First-principles data

reaction of SiH3N(CH3)2 with (CH3)3CNH2 to form SiH3NHC(CH3)3 and HN(CH3)2 in the gas phase by PBE0-D3(BJ)//ωB97X-D3(BJ) (remark: the same calculation in ωB97M-V missed its lab check on activation energies) => Δ‡H at 298 K (singlet PES, referenced to separated reactants) 89.6 kJ/mol
α-cristobalite SiO2(101) with 4.9 single silanols per nm², etch step (*O)3Si(OH) + HF(g) + NH3(g) → (*O)2SiF(OH) + *OH + NH3(g) (HF breaking the Si-O back bond, with NH3 as the proton's relay), 1.63 nm² cell by ωB97M-V//r2SCAN+rVV10 (remark: r2SCAN+rVV10 missed its lab check on barriers; a barrierless path may exist; a higher saddle may lie on the way; the saddle covers only a later part of the step) => ΔETS (relative to the separated reactants) -0.56 eV
clean Cu(111), C atom (in C2H5N; bonded to 2 H and N) of the adsorbed product of the step NMe2* → MeN=CH2* + H* (earlier: NMe2 is adsorbed alone), coverage 1.14 per nm² by r2SCAN ΔSCF on r2SCAN+rVV10 geometries (remark: not checked against measurements; the product may have lower forms) => core-level C 1s binding-energy shift (relative to C bonded to 3 H and N in gaseous HNMe2, after adding the adsorbate-free surface's work function) -1.54 eV, initial-state part of the C 1s shift (relative to C bonded to 3 H and N in gaseous HNMe2, after adding the adsorbate-free surface's work function) 2.58 eV, final-state (screening) part of the C 1s shift (relative to C bonded to 3 H and N in gaseous HNMe2, after adding the adsorbate-free surface's work function) -4.12 eV
Mo1 N1 (space group Pnma), vacancy-mediated migration of gallium, on Mo's site, paired with a vacancy of Mo, axes b < c < a by PBEsol on r2SCAN geometries (remark: not checked against measurements; the perfect host can distort, which makes this less sure; a structure wasn't relaxed in its final electronic state) => solute–vacancy binding energy (positive = attractive) 0.60 eV
ferroelectric orthorhombic HfO2, (C_O–C_O) defect complex, charge -1, spin 1/2, on the O site with 4 Hf at a mean 2.18 Å and the O site with 4 Hf at a mean 2.18 Å, about C1 symmetry, nucleus: C with 1 C at 1.48 Å and 4 Hf at 2.14 to 2.45 Å, part of the defect, 1.48 Å from the atom with the most spin by r2SCAN on HSE06 geometries (remark: the electron may be partly the host's own; in a test radical the isotropic part was over 25% off the all-electron value) => carbon-13 contact hyperfine coupling 10.8 MHz, ¹³C anisotropic hyperfine parameter b (A∥ = a + 2b) 17.2 MHz
m-ZrO2, (Al_Zr–N_O) defect complex, charge +3, at a 3-fold site of O, C1 symmetry, atom: the defect's N, with 2 O, 1 Al and 1 Zr as neighbours by DFT-r2SCAN => Einstein frequency along the stiffest axis (all other atoms fixed) 997 cm⁻¹, single-atom vibrational frequency along the axis of intermediate stiffness with all other atoms frozen 795 cm⁻¹, Einstein wavenumber along the softest principal axis (all other atoms fixed) 403 cm⁻¹
V_O+NH defect near the interface of monoclinic-phase HfO2(001) on amorphous SiO2, 0.7 Å into the monoclinic HfO2 from interface 1 by TASK (remark: one site in one model; the passivant doesn't stay bonded at the defect; the same calculation in HSE06 missed its lab check) => height of the +3/+2 charge-state transition level above the valence band maximum of monoclinic HfO2 1.00 eV, height of the 0/-2 charge-state transition level above the valence band maximum of monoclinic HfO2 4.61 eV
B2 Zr1 (space group P6/mmm), F bound to the Zr vacancy, F next to 1 B by RPBE on rescaled r2SCAN geometries (remark: not checked against measurements) => binding energy Eb between the vacancy and the F interstitial (zero-point vibrations omitted, positive if binding is favourable) 3.17 eV, energy released when the vacancy captures an interstitial F atom (positive if exothermic, with r²SCAN zero-point correction) 3.20 eV
bond-breaking step RhF6* → RhF5* + F* on boron-precovered rhodium (111), 23.8 B nm⁻², 1.01 nm² cell by harmonic transition-state theory on r2SCAN+rVV10//rev-vdW-DF2 (remark: the same calculation in rev-vdW-DF2 missed its lab check on clean surfaces' barriers; the surface itself rearranges; the layer rearranges into a lower form than its reference; an adsorbed state may be short-lived; the layer has a lower arrangement that the search missed; counts from the reactant's rearranged layer; the slab's lower magnetic state isn't used; may be too fast, as any rise to the separated fragments isn't counted) => base-10 logarithm of the forward reaction rate constant in s⁻¹ at 200 °C 11.0, base-10 logarithm of the forward reaction rate constant in s⁻¹ at 300 °C 11.3, base-10 logarithm of the forward reaction rate constant in s⁻¹ at 400 °C 11.5
Au(100) slab, initially bare, with H surface coverage of 5.9 atoms per square nanometre, 1.34 nm² cell by r2SCAN+rVV10 (remark: from a provisional projection) => mean ICOHP in the starting surface of the gold–gold back bonds that remain intact, surface Au subsequently bonded to 1 added H -0.71 eV, mean ICOHP of the intact Au–Au back bonds after modification, for surface Au bonded to 1 added H -0.65 eV
H_i in the interfacial region of HfO2 on Ge(001), 0.1 Å into the Ge from interface 2, the lower (001) face of Ge against HfO2, bonded to 1 O at charge +1, bonded to 1 O at charge -1 by DFT-HSE06 (remark: one site in one model; its depth differs with its charge) => spin-only total magnetic moment of the supercell, charge state +1 0.00 μB, H–O bond length, the shortest bond of the H atom, in charge state +1 0.960 Å, IAO-based partial atomic charge on H at total charge +1 0.40 e
a-GaZnO (Ga:Zn = 1:2), O atom (bonded to 2 Ga and 2 Zn; 2.84 Å from the defect) at an O vacancy holding two H (charge 0; as two H on metals; the missing O was bonded to 2 Ga and 1 Zn; nearest metals Zn at 1.7 Å, Ga at 2.3 Å, Ga at 2.3 Å, Zn at 3.4 Å and Ga at 3.4 Å) by DFT-r2SCAN (remark: such values missed their lab check; a learned potential made the glass) => ¹⁷O quadrupolar coupling constant C_Q 2.42 MHz, η (EFG) 0.48
a-Al2O3 functionalized with OH at 7.2 groups/nm², surface O atom (bonded to 2 Al, and to In of the adsorbate; 2.2 Å below the adsorbate-free surface's top heavy atom) beside the adsorbed product of the step O-H* + InMe3 → O-InMe2* + CH4, coverage 0.90 per nm² by PBEsol ΔSCF on r2SCAN+rVV10 geometries (remark: its lab check passed, but had no case like this; one small patch, and a learned potential made the glass; the surface is metastable, as it has a lower form; the product may have lower forms) => O 1s core ionization energy (relative to the vacuum level of the surface with no adsorbate, calibrated using one experimental peak) 536.09 eV, EB(O 1s) − EB(substrate O 1s) 0.05 eV
diamond cubic Si (space group Fd-3m), (Au_Si–Na_i) defect complex, charge +1, spin 1/2, about Cs symmetry, nucleus: Au with 4 Si at 2.42 to 2.49 Å and 1 Na at 2.68 Å, part of the defect, 2.42 Å from the atom with the most spin by DFT-HSE06 (remark: the ground state is unsure) => spin-up minus spin-down electron count in the atom's Voronoi cell 0.158 electrons, PAW-sphere s spin population of the atom -0.003 electrons, l = 1 component of the spin population in the atom's PAW sphere 0.086 electrons, d-orbital spin population in the atom's PAW sphere 0.021 electrons
Ge(110)-Cl surface, neutral Sb atom on Ge's site, 1.36 nm² cell by r2SCAN+rVV10 (remark: this method missed its lab check; includes the strain of a crowded layer) => E(top layer) − E(layer 6) -0.58 eV, segregation energy from the sixth atomic layer to the second atomic layer, negative if favourable -0.44 eV, E_seg(6→3), negative = favourable -0.09 eV, ΔE_seg (L6 → L4), <0 favourable -0.07 eV, sixth-to-top-layer segregation energy, site Cl evolved as ½ Cl2 (negative = favourable) -0.24 eV
A-type La2O3, (Y_La–O_i) defect complex, charge -1, spin 1/2, about Cs symmetry, nucleus: O with 1 O at 2.09 Å and 5 La at 2.35 to 3.22 Å, 2.09 Å from the atom with the most spin by PBEsol on HSE06 geometries (remark: this charge is never the stable one) => isotropic ¹⁷O HFCC -86.4 MHz, A_dip(¹⁷O) (A∥ = A_iso + 2A_dip) -60.5 MHz, e²qQ/h for ¹⁷O -6.10 MHz, spin-up minus spin-down electron count in the atom's Voronoi cell 0.403 electrons
tungsten diffusing through bulk iridium by DFT-PBEsol (remark: the same calculation in r2SCAN missed its lab check) => energy of W in the substitutional position above its ground-state configuration there 0.00 eV, excess energy of the W_Ir–V_Ir defect complex over the most favorable W state there 1.82 eV
cleavage of the Al–P bond by HF in water for the Al(OH)2(H2O)-PH2 cluster model of AlP, 3 further explicit waters, etchant at 1 mol/L, a path on which the metal first binds the new group by ωB97M-V/SMD//B3LYP-D4 (remark: this method missed its lab check; the metal has fewer neighbors than in many solids, so may react far more easily than its film; the metal may hold too few waters; ωB97M-V's barriers on metals are below measured ones) => ΔG‡(25 °C, largest rise from reactants or any earlier minimum) 45.7 kJ/mol, log10 of the Eyring rate constant per bond (s⁻¹) at 25 °C and 1 M etchant 4.8
2H-MoTe2 (space group P63/mmc), Ba_Mo center, in the growth that favours it most, with chemical potentials relative to the elements of -4.14 eV for Ba and -0.77 eV for Mo by r2SCAN+rVV10 with HSE06 band edges (remark: not converged with the cell's size; not checked against measurements) => defect formation energy ΔHD,q (q = +1, EF = EV) 5.52 eV, defect formation energy ΔHD,q (q = 0, EF = EV) 5.63 eV, defect formation energy ΔHD,q (q = -1, EF = EV) 5.97 eV, defect formation energy ΔHD,q (q = -2, EF = EV) 6.85 eV, defect formation enthalpy with the Fermi energy at midgap 5.38 eV
AlSb (F-43m) with Te replacing 3.12% of the Sb atoms (5.4×10²⁰ cm⁻³), periodic array of neutral dopants, at the undoped r2SCAN+rVV10 lattice by DFT-r2SCAN (remark: not checked against measurements; rough, as the carriers share unlike valleys) => mean normal strain (εxx + εyy + εzz)/3 on freeing the cell -0.009 %, relative change in lattice parameter per unit dopant concentration -0.18 Å^3, calculated lattice-strain contribution to the doping-induced band gap change 0.000 eV
dissociation of adsorbed TaF5 into adsorbed TaF4 and adsorbed F on the Si-terminated (10-12) surface of TaSi2 precovered with 15.7 F per nm², 1.53 nm² cell by harmonic transition-state theory on optB88-vdW//rev-vdW-DF2 (remark: the same calculation in rev-vdW-DF2 missed its lab check on clean surfaces' barriers; the layer has a lower arrangement that the search missed; the surface itself rearranges; counts from the reactant's rearranged layer; the search may have missed a lower arrangement of the layer; may include a further rebuilding of the surface; any barrier to entering the layer is left out; may be too fast, as any rise to the separated fragments isn't counted) => log10 of the reactive sticking probability at 300 °C, assuming no blocking by the layer -2.3
Os segregant at the coincidence interface between Cu(111) and β-Si3N4(0001), one solute atom per 0.50 nm², matched at 9:1 surface cells, rotated by 0°, Si3N4 strained by -0.3% and -0.3% by DFT-r2SCAN (remark: not checked against measurements; an idealized interface, with no sites tried inside the Si3N4; the conductor would break within itself first; the fracture surfaces are metastable) => free-surface segregation energy of a solute from a substitutional site in bulk Cu to the Cu fracture surface (negative if bound) 0.09 eV
wurtzite ZnO (space group P63mc), K on Zn's site, charge 0, spin 1/2, about Cs symmetry, nucleus: Zn with 4 O at 1.95 to 1.98 Å, 3.32 Å from the atom with the most spin by DD-PBE0 on HSE06 geometries (remark: the isotropic part lacks core polarization) => a_iso(⁶⁷Zn) -2.48 MHz, axial hyperfine parameter b(⁶⁷Zn) (where A∥ = a + 2b) 0.10 MHz
H-covered Ge(001)-2×1, reaction GeH3SiH3(g) + H* → GeH3* + SiH4(g) (exchange with a surface group; the molecule's Ge atom gives one of its own H atoms to the leaving group, and takes the surface's) at a surface Ge atom, 2.56 nm² cell by rev-vdW-DF2//r2SCAN+rVV10 (remark: not checked against measurements) => adsorption energy before reaction, E(adsorbed) − E(separated) -0.33 eV, energy of the separated products relative to the separated reactants -0.43 eV, reaction energy from separated reactants to adsorbed products, before desorption -0.63 eV, energy required to desorb the gaseous product 0.21 eV